Q: What does r²SCAN+rVV10 give for cubic BN(110) deposited on α-Al(110) (remark: this method missed its lab check)?
A: The film's static dielectric constant along the surface normal is 7.14.

Task: estimate the r²SCAN+rVV10 with HSE06 band edges result for cubic V₃Sn(111) deposited on triclinic Fe₃Al₂Si₃(001) (remark: this method failed a lab check: a barrier's change between two metals on one substrate).
Answer: Schottky barrier to the conduction band 0.79 eV and Schottky barrier to the valence band 0.21 eV

Task: estimate the r²SCAN result for Sb-doped NiGe(101)/Ge(111) interface (Sb on Ge site) (1.79×10¹⁴ per cm²) (remark: an idealized interface; this method failed its lab check).
Answer: Schottky barrier height for electrons 0.30 eV and hole barrier height 0.06 eV

Task: estimate the r²SCAN+rVV10 with HSE06 band edges result for rutile IrO₂(100) deposited on orthorhombic CaTiO₃(001) (remark: this method failed a lab check: a barrier's change between two metals on one substrate).
Answer: Schottky barrier to the conduction band 1.11 eV and Schottky barrier to the valence band 2.82 eV

Task: estimate the r²SCAN+rVV10 result for cubic ZrRu(110) deposited on bcc K(110).
Answer: work of separation (WoS) 1.07 J/m2, shortest nearest-neighbour distance across the interface 3.20 Å and junction contact potential 1.87 eV

Task: estimate the r²SCAN result for an a-BLaO₃/GaN stack (remark: a learned potential made the glass).
Answer: mass density of the insulator 4.724 g/cm3 and gate dielectric optical permittivity ε_opt 3.303

Task: estimate the r²SCAN+rVV10 with HSE06 band edges result for monoclinic SrBi₂O₄(100)/rhombohedral KDyS₂(101̄4) (remark: 4f levels left out).
Answer: VBM of SrBi₂O₄ relative to KDyS₂ -0.66 eV and CBM of SrBi₂O₄ relative to KDyS₂ -0.29 eV

Task: estimate the HSE06+SOC result for the interface of Al₀.₆₂₅Ga₀.₃₇₅As₀.₁₂₅Sb₀.₈₇₅ with InAs, pseudomorphic on InAs(001).
Answer: CBM of InAs relative to Al₀.₆₂₅Ga₀.₃₇₅As₀.₁₂₅Sb₀.₈₇₅ -1.344 eV, VBM of Al₀.₆₂₅Ga₀.₃₇₅As₀.₁₂₅Sb₀.₈₇₅ relative to InAs 0.298 eV, computed band gap of Al₀.₆₂₅Ga₀.₃₇₅As₀.₁₂₅Sb₀.₈₇₅ 1.345 eV and computed band gap of InAs 0.300 eV

Task: estimate the r²SCAN+rVV10 with HSE06 band edges result for cubic YPd₃(111) deposited on β-Mg₂Si(111) (remark: this method failed a lab check: a barrier's change between two metals on one substrate).
Answer: Schottky barrier to the conduction band -0.01 eV and Schottky barrier to the valence band 0.55 eV

Q: What does r²SCAN give for Ge(100) with a ScPd overlayer?
A: The interfacial energy γ is 0.21 J/m2.

Task: estimate the HSE result for fluorine on an interstitial interface site of a TiSi(101) film on Si(001) (1.69×10¹⁴ per cm²) (remark: another sort of site lies lower; an idealized interface; the same calculation in r2SCAN failed its lab check).
Answer: Schottky barrier height for electrons 0.62 eV and hole barrier height 0.54 eV

Task: estimate the r²SCAN+rVV10 result for cubic InSb(110) deposited on rhombohedral RbTbSe₂(101̄4).
Answer: work of separation (WoS) 0.38 J/m2, shortest nearest-neighbour distance across the interface 2.79 Å and interface dipole 0.96 eV